Simulation summary

According to r²SCAN, a neutral As vacancy in Cu12As4S13 [I-43m] (As-rich) has a defect formation energy of 2.08 eV.